Computed values

A Ga atom (bonded to 4 O; 3.15 Å from the defect) at an O vacancy holding one H (charge -1; as H on metal; the missing O was bonded to 2 In and 1 Ga; nearest metals Ga at 1.8 Å, In at 2.2 Å, In at 2.5 Å, Ga at 3.2 Å and In at 3.5 Å) in amorphous InGaZnO4 of low density (5.24 g/cm³) was studied in r2SCAN (remark: not checked against measurements; a learned potential made the glass; metals trap two of the electrons, and in HSE06 such forms are almost never as stable as charge +1; includes a lasting rearrangement of the glass; without the cell's charged background, about 0.2 eV higher per unit of positive charge; with the core hole its sign may differ), where its initial-state Ga 1s binding-energy shift (relative to its element's mean in the defect-free film) equals 0.07 eV and its initial-state Ga 1s binding-energy shift (relative to the same atom without the defect) equals 0.15 eV.